DFT results

We ran rev-vdW-DF2//r2SCAN+rVV10 on the reaction GaCH3(g) + H* → GaH(CH3)* (insertion in a surface bond) at a surface Si atom on H-terminated Si(001)-(2×1) (2.36 nm² cell) (remark: not checked against measurements) and found that its E_ads before reaction (negative = bound) is -0.60 eV and its ΔE_rxn (separated reactants → product) is -1.08 eV.
When the etch step (*O)3SiF + SF4(g) → (*O)2SiF2 + *OSF3 (SF4 breaking the Si-O back bond) on amorphous SiO₂ with a surface OH density of 4.1 nm⁻² (at the Si that starts bonded to F at 1.58, O at 1.60, O at 1.61 and O at 1.63 Å, whose 1.60 Å bond breaks, 1.45 nm² cell) is calculated with HSE06-D3(BJ)//r2SCAN+rVV10 with a CCSD(T) cluster correction (remark: not checked against measurements; one patch of a glass that a learned potential made; one site of one small amorphous model; the reference surface relaxed to a lower form; the surface is metastable, as it has a lower form), the E_ads of the reactant (negative if bound) is -0.51 eV and the reaction energy ΔE_r (product relative to isolated reactants) is 0.28 eV.
When the reaction SiH2Cl2(g) → SiH2Cl* + Cl* (dissociative adsorption) at the two atoms of one dimer (bare Si and bare Si) on Si(001)-2×1 with H background coverage around the reaction site and one Ge atom just beneath that site (2.36 nm² cell) is calculated with HSE06-D3(BJ)//r2SCAN+rVV10 (remark: not checked against measurements), the reactant adsorption energy (negative if bound) is -0.53 eV and the ΔE_rxn from the separated reactants to the product is -2.57 eV.